scheelite-type YVO₄ [I4₁/a] was studied in GGA-PBEsol, where its transverse speed of sound in a polycrystal equals 3.537 km/s and its elastic Debye temperature equals 520.9 K.

TaVSi2Sb2 [P4mm] was studied in HSE06 hybrid DFT (remark: without LO-TO splitting), where its top optical phonon equals 402 cm-1.

Within GGA-PBEsol, HfRuCoAl [F-43m] is found to have a bulk modulus of 204 GPa.

CdSc₂Se₄ [P4̄2m] (on the lattice of CdGa2Se4) was studied in GGA-PBEsol (remark: without LO-TO splitting), where its top optical phonon equals 322 cm-1.

Sr₂BiTaO₆ [R3̄] was studied in r2SCAN meta-GGA, where its density equals 7.410 g/cm³, its mean distance to the nearest neighbour equals 2.128 Å, its lattice constant a equals 6.005 Å, its lattice constant c equals 14.24 Å and its mean distance from Sr to its 3 nearest neighbours equals 2.488 Å.

HfZrS2Se2 [Cm] was studied in HSE06+D3, where its calculated smallest direct gap equals 1.363 eV.

Within LDA+U, MgCdTe2 [Pmc21] is found to have a volume of 32.6 Å³/atom.

Within r2SCAN+D4+SOC, Sr₄AsP₁₁ [P1] is found to have a calculated smallest direct gap of 1.719 eV.